DFT results

Formula  Symmetry  Functional  ΔEf [eV atom⁻¹]
tetragonal Al2Ca2Li5  P4/mmm, No. 123  PET-OMAD-S (machine-learned potential)  0.01
tetragonal Al3Co2Mn  I4/mmm, No. 139  DFT (PBEsol)  -0.46